Computed values

SCAN run on Sn₁₅C (Amm2, orthorhombic) finished: theoretical E_gap = 0.0 eV
HSEsol run on CsNaF₂ (P4/mmm, tetragonal) finished: theoretical E_gap = 5.8 eV